We ran r2SCAN meta-GGA on Al-site Ni at the [1-10] symmetric tilt Σ3 (112) grain boundary in CsCl-type RhAl (Al substitutional site, 1.3 Å off the boundary plane, 1 solute/0.87 nm²) (remark: not checked against measurements) and found that its segregation energy relative to a substitutional site in bulk RhAl (negative = favorable segregation) is -0.25 eV.